First-principles data

compound; space group; system; method; result
wolframite-type GaTaO4; P2/c; -2% biaxial strain in the (010) plane; hybrid DFT (HSE06); "longest distance from O to its first shell of neighbours 2.119 Å; strain normal to the (010) plane 1.983 %"
KLiZnO2; C2/m; +3.6% uniaxial strain along [001]; DFT (r2SCAN); "longest distance from O to its first shell of neighbours 2.115 Å; mean transverse strain -0.712 %"
orthorhombic BaPbTi2O6; Amm2; +2.4% [010] uniaxial strain; DFT (r2SCAN); "longest distance from O to its first shell of neighbours 1.982 Å; mean transverse strain -0.276 %"
triclinic PdO2F2; P-1; +0.8% biaxial strain parallel to (100); r²SCAN+D3(BJ); "longest distance from O to its first shell of neighbours 1.292 Å; strain normal to the (100) plane -0.946 %"
β-V2O5; -; +2% [010] uniaxial strain; r²SCAN+D3(BJ); "longest distance from O to its first shell of neighbours 1.897 Å; mean transverse strain -0.943 %"
orthorhombic Mg2VO3; Immm; +1% [010] uniaxial strain; hybrid DFT (HSE06); "longest distance from O to its first shell of neighbours 2.153 Å; mean transverse strain -0.190 %"
triclinic C6H16CoN10O8; P-1; -; HSE06+D3; longest distance from O to its first shell of neighbours 1.263 Å
monoclinic TiSi3O8; P2/m; +1% biaxial strain parallel to (001); DFT (r2SCAN); "longest distance from O to its first shell of neighbours 1.994 Å; strain normal to the (001) plane -0.941 %"
VMo2NbO8; P2/m; +1% biaxial strain in the (100) plane; DFT (r2SCAN); "longest distance from O to its first shell of neighbours 2.048 Å; strain normal to the (100) plane -1.177 %"
triclinic CuZn2P2O8; P-1; -3.6% biaxial strain parallel to (100); hybrid DFT (HSE06); "longest distance from O to its first shell of neighbours 1.549 Å; strain normal to the (100) plane 2.470 %"
SnO; Pca21; -1.5% uniaxial strain along [100]; r²SCAN+rVV10; "longest distance from O to its first shell of neighbours 2.124 Å; mean transverse strain 0.168 %"
MgBi2O4; C2/m; at 4.5 GPa; hybrid DFT (HSE06); "longest distance from O to its first shell of neighbours 2.321 Å; change in volume -7.487 %"
orthorhombic Ta3O8; Pmma; +1.5% [010] uniaxial strain; DFT (r2SCAN); "longest distance from O to its first shell of neighbours 2.118 Å; mean transverse strain -0.155 %"
B-Ta2O5; -; +1% biaxial strain parallel to (100); hybrid DFT (HSE06); "longest distance from O to its first shell of neighbours 2.175 Å; strain normal to the (100) plane -0.489 %"
monoclinic SnSi4O9; C2; P = 1.5 GPa; hybrid DFT (HSE06); "longest distance from O to its first shell of neighbours 1.853 Å; change in volume -1.179 %"
orthorhombic CaCuO2; Cmmm; +3% biaxial strain parallel to (010); DFT (r2SCAN); "longest distance from O to its first shell of neighbours 1.970 Å; strain normal to the (010) plane -0.920 %"